Sr3AuZn3 intermetallic (#12) was studied in r2SCAN meta-GGA, where its volume equals 28.5 Å³ per atom.